Computed values

BiTaO4 in Pnc2 by r2SCAN meta-GGA (remark: signs depend on the cell's orientation) → electronic EO coefficient r51^el 0.60 pm/V, electronic EO coefficient r33^el 0.29 pm/V, electronic EO coefficient r23^el 0.16 pm/V, electronic EO coefficient r13^el 0.48 pm/V, electronic EO coefficient r42^el 0.18 pm/V
ordered Ba0.5Sr0.5ZnOTe in P3m1 by r2SCAN meta-GGA (remark: signs depend on the cell's orientation) → electronic EO coefficient r33^el -1.34 pm/V, electronic EO coefficient r51^el -0.10 pm/V, electronic EO coefficient r22^el 0.21 pm/V, electronic EO coefficient r13^el -0.08 pm/V
BaAg2GeTeS3 in P1 by r2SCAN and r2SCAN+rVV10 (remark: signs depend on the cell's orientation) → electronic EO coefficient r53^el -0.31 pm/V, electronic EO coefficient r43^el -1.10 pm/V, electronic EO coefficient r13^el 1.66 pm/V, electronic EO coefficient r23^el -1.15 pm/V, electronic EO coefficient r62^el -0.77 pm/V, electronic EO coefficient r33^el 1.18 pm/V
SrLa2Se4 in I-42d by r2SCAN and r2SCAN+rVV10 (remark: signs depend on the cell's orientation) → electronic EO coefficient r41^el -0.55 pm/V, electronic EO coefficient r63^el -0.54 pm/V
SrBe3O4 in P-62c by r2SCAN meta-GGA (remark: signs depend on the cell's orientation) → electronic EO coefficient r11^el -0.36 pm/V
BaV2F12 in C2 by r2SCAN and r2SCAN+rVV10 (remark: signs depend on the cell's orientation) → electronic EO coefficient r22^el -0.47 pm/V, electronic EO coefficient r12^el 0.23 pm/V, electronic EO coefficient r61^el 0.23 pm/V, electronic EO coefficient r52^el 0.31 pm/V, electronic EO coefficient r41^el 0.31 pm/V, electronic EO coefficient r63^el 0.31 pm/V
Cs3B6H12S4Br in P63mc by r2SCAN meta-GGA (remark: signs depend on the cell's orientation) → electronic EO coefficient r33^el -0.23 pm/V, electronic EO coefficient r13^el 0.00 pm/V, electronic EO coefficient r51^el 0.00 pm/V
ordered CuIn0.5Al0.5Se1.5S0.5 in P1 by r2SCAN meta-GGA (remark: signs depend on the cell's orientation) → electronic EO coefficient r52^el -0.77 pm/V, electronic EO coefficient r63^el -0.75 pm/V, electronic EO coefficient r41^el -0.75 pm/V, electronic EO coefficient r23^el 1.71 pm/V, electronic EO coefficient r42^el 1.73 pm/V, electronic EO coefficient r51^el -1.15 pm/V
CaSc2ZrO6 in R3 by r2SCAN meta-GGA (remark: signs depend on the cell's orientation) → electronic EO coefficient r33^el 0.52 pm/V, electronic EO coefficient r11^el -0.49 pm/V, electronic EO coefficient r51^el -0.24 pm/V, electronic EO coefficient r22^el -0.14 pm/V, electronic EO coefficient r13^el -0.22 pm/V, electronic EO coefficient r41^el 0.00 pm/V
ordered Cd0.2Zn0.8Se0.8S0.2 in Imm2 by r2SCAN meta-GGA (remark: signs depend on the cell's orientation) → electronic EO coefficient r42^el -2.23 pm/V, electronic EO coefficient r51^el 2.27 pm/V, electronic EO coefficient r13^el 2.27 pm/V, electronic EO coefficient r23^el -2.24 pm/V, electronic EO coefficient r33^el 0.00 pm/V
BeP2 in P41212 by r2SCAN meta-GGA (remark: signs depend on the cell's orientation) → electronic EO coefficient r41^el 0.00 pm/V
K4BaSi3O9 in Ama2 by r2SCAN meta-GGA (remark: signs depend on the cell's orientation) → electronic EO coefficient r33^el 0.37 pm/V, electronic EO coefficient r13^el -0.13 pm/V, electronic EO coefficient r23^el -0.04 pm/V, electronic EO coefficient r51^el -0.13 pm/V, electronic EO coefficient r42^el -0.04 pm/V
CaCu2F8 in I422 by r2SCAN meta-GGA (remark: signs depend on the cell's orientation) → electronic EO coefficient r41^el 0.00 pm/V
BaZn(BO3)F in P-6 by r2SCAN meta-GGA (remark: signs depend on the cell's orientation) → electronic EO coefficient r11^el -0.84 pm/V, electronic EO coefficient r22^el -0.38 pm/V
Ca3In2O6 in Pmc21 by r2SCAN meta-GGA (remark: signs depend on the cell's orientation) → electronic EO coefficient r33^el -0.21 pm/V, electronic EO coefficient r13^el 0.02 pm/V, electronic EO coefficient r23^el 0.02 pm/V, electronic EO coefficient r42^el 0.02 pm/V, electronic EO coefficient r51^el 0.02 pm/V
κ-Al2O3 by r2SCAN meta-GGA (remark: signs depend on the cell's orientation) → electronic EO coefficient r33^el 0.08 pm/V, electronic EO coefficient r23^el -0.05 pm/V, electronic EO coefficient r13^el -0.04 pm/V, electronic EO coefficient r51^el -0.04 pm/V, electronic EO coefficient r42^el -0.05 pm/V